Task: estimate the LAK on r2SCAN geometries result for an O atom (bonded to 2 In and 1 Zn; 3.15 Å from the defect) at an O vacancy holding one H (charge -1; as H on metal; the missing O was bonded to 2 In and 1 Zn; nearest metals In at 1.9 Å, In at 2.0 Å, In at 2.6 Å, Ga at 3.2 Å and Ga at 3.3 Å) in InGaZnO4 (amorphous, quench rate = 270 K/ps) (remark: such values missed their lab check; a learned potential made the glass; metals trap two of the electrons, and in HSE06 such forms are almost never as stable as charge +1; includes a lasting rearrangement of the glass).
Answer: C_Q(¹⁷O) 3.77 MHz